Calculated properties

| Compound | Symmetry | System | Theory | Remark | Result |
|---|---|---|---|---|---|
| interstitial Sb in amorphous InGaZnO4 | - | in charge state +5, EF = (E_VBM + E_CBM)/2, averaged over the most favourable site per cell | DD-PBE0 on r2SCAN geometries | not checked against measurements; a learned potential made the glass | E_sol (ref. free Sb atom) -5.61 eV |
| Ti2CN | I41/amd | H at a vacancy trap on the C sublattice, H neighboring 6 Ti, after a single N hop from its own site to one normally held by C, counting the energy to form the vacancy, H2 gas as H source, removed C sent to its elemental reservoir | r2SCAN+rVV10 on rescaled r2SCAN geometries | not checked against measurements | solution energy without ZPE correction 0.75 eV; solution energy E_sol with r²SCAN ZPE 0.77 eV |
| CuAl2 | I4/mcm | Au substituting for Al (Au_Al) | PBEsol on r2SCAN geometries | not checked against measurements | defect formation energy of dissolved Au, chemical potentials fixed by bulk Au and bulk Al 0.05 eV |
| an extra Ru atom in amorphous ZrO2 | - | charge +1, Fermi level at mid-gap, mean over cells' lowest sites | DFT-r2SCAN | not checked against measurements; a learned potential made the glass | E_sol vs. bulk Ru 2.15 eV; E_sol (ref. free Ru atom) -4.12 eV |
| HfN | Fm-3m | interstitial O atom (O_i), lowest-energy site, O coordinated by 4 Hf and 4 N, relative to gas-phase O2 | DFT-r2SCAN | not checked against measurements | solution energy without ZPE correction -0.82 eV; solution energy E_sol including zero-point energy -0.74 eV |
| MoN | Pnma | interstitial Ag | PBEsol on r2SCAN geometries | not checked against measurements; the perfect host can distort, which makes this less sure; it pushes an atom of N off its site | impurity formation energy of Ag with μ_Ag = E_bulk(Ag) 9.41 eV |
| interstitial Si in amorphous Ta50N32O18 | - | largest interstitial voids as initial sites, relaxed, arithmetic mean over sites | DFT-r2SCAN | not checked against measurements; a learned potential made the glass; the glass settled further at some sites | E_sol vs. bulk Si 0.55 eV |
| an extra K atom in hydrogenated amorphous carbon (a-C:H) with 36% H | - | charge 0, mean over cells' lowest sites | PBEsol on r2SCAN geometries | not checked against measurements; the glass is a bond-switching model; the glass settled further in some cells; charge or spin leaves the guest in some cells; an electronic state is unsure | E_sol vs. bulk K 0.22 eV; E_sol (ref. free K atom) -0.71 eV |
| a-SiN:H ([H] = 20 at.%, cell composition Si44N62H26) | - | one Ne atom, at the minimum-energy site of one simulation cell, centre 2.65 Å from the closest atom of the guest-free glass, closest contact Ne···H = 2.65 Å | rev-vdW-DF2 on r2SCAN+rVV10 geometries | not checked against measurements; the glass is a bond-switching model | solution energy E_sol (gas-phase reference, negative = bound) -0.12 eV |
| an extra La atom in amorphous Ta2N | - | relaxed from the largest voids, mean over sites | DFT-r2SCAN | not checked against measurements; a learned potential made the glass; the glass settled further at some sites | E_sol vs. bulk La 0.97 eV |
| amorphous Si2N2O | - | one Kr atom, at one cell's lowest site, centred 2.68 Å from the nearest atom of the undisturbed glass, closest contact Kr to N 2.81 Å | r2SCAN+rVV10 | not checked against measurements; a learned potential made the glass; bonds of the glass change; counted from a lower form of the glass | solution energy E_sol (gas-phase reference, negative = bound) 0.60 eV; zero-point energy correction to the solution energy 0.02 eV |
| Al3Sc | Pm-3m | Li on Sc's site, rich limits set by the pure elements or spontaneous vacancies, ignoring other compounds | RPBE on r2SCAN geometries | not checked against measurements | solution energy of Li under Al-rich conditions, relative to bulk Li -0.28 eV; solution energy of Li under Sc-rich conditions, relative to bulk Li 1.47 eV |
| TaC | Fm-3m | O at a vacancy trap on the Ta sublattice, 5 Ta adjacent to O, host C shifted off the ideal sites, including the cost of creating the vacancy, O supplied by H2O with H2 evolution, pure Ta as reference for the removed atom | DFT-r2SCAN | not checked against measurements | solution energy without ZPE correction 5.02 eV; solution energy E_sol including zero-point energy 4.78 eV |
| interstitial Na in amorphous TiO2 | - | in charge state +1, EF = (E_VBM + E_CBM)/2, averaged over the most favourable site per cell | PBEsol on r2SCAN geometries | not checked against measurements; a learned potential made the glass | E_sol vs. bulk Na -3.08 eV; E_sol (ref. free Na atom) -4.23 eV |
| ZrN | Fm-3m | interstitial Sn | RPBE on r2SCAN geometries | not checked against measurements; it pushes an atom of N off its site | impurity formation energy of Sn with μ_Sn = E_bulk(Sn) 11.83 eV |
| interstitial Al in PSG, P/Si = 0.125 | - | in charge state +2, EF = (E_VBM + E_CBM)/2, averaged over the most favourable site per cell | DFT-r2SCAN | not checked against measurements; the glass is a bond-switching model; charge or spin leaves the guest in some cells | E_sol vs. bulk Al 0.92 eV; E_sol (ref. free Al atom) -2.66 eV |